Computed values

Calculations on the band of the Si-O stretch of OH bonded to Si (one mode per cell) at the reacting site after the step O-SiMe3* + InMe3 → O-InMe2* + SiMe4 (earlier: SiMe3(NMe2) binds at O-H and loses NMe2 as HNMe2) on low-cristobalite SiO2(101) (single-silanol coverage: 4.9 nm⁻²) (1.6 nm² cell) with r2SCAN+rVV10 (remark: not checked against measurements; the product may have lower forms) yield an I_IR per cell (E ⊥ surface) of 49 km/mol.